Computed values

Compound & Case & Method & Remark & Bulk-referenced ionization potential (average of the two surfaces) [eV] \\
\hline
Pbcn Hf₀.₅Zr₀.₅O₂ (001) slab in vacuum (8 cation layers) & indices in the a, b, c = 5.0, 5.7, 5.2 Å setting, Hf/Zr alternating plane by plane, adsorbate-free & one-shot HSE06 on r2SCAN+rVV10 orbitals and geometries & this method missed its lab check; the k-mesh can miss a band edge & 8.24 \\